First-principles data

Q: What does r2SCAN meta-GGA give for Ta_{Nb} in NbMo₇ (P4/mmm) (on 1 of 4 sublattice sites)?
A: The near-Fermi-level density of states (DOS, window half-width ≈ 0.4 eV) is 0.500 states/eV per atom.

Task: estimate the CAM-B3LYP result for Co_{Si} (next to 1 Ge, 2 Si and 1 Sn) in Si₄Ge₃Sn (Cmm2) (on 1 of 16 sublattice sites) (remark: doubtful: the moment doesn't fit the electron count, so bands are partly filled on this k-mesh).
Answer: calculated ε(lowest unoccupied) − ε(highest occupied) 0.000 eV, total spin moment per cell 1.5 Bohr magnetons and max. atomic spin moment ms 1.813 Bohr magnetons